Computed values

PET-OMat-S (machine-learned potential) run on CsRbCd₂SbBi in Pmm2, (1,1) superlattice finished: formation energy = -0.36 eV/atom
PBEsol run on ScGaInAlN₄ in P1, (2,2) superlattice finished: reflectance at 589 nm = 22.33 %, refractive index at 589 nm = 2.792, extinction coefficient at 589 nm = 0.021, refractive index at 193 nm = 2.161, extinction coefficient at 193 nm = 1.798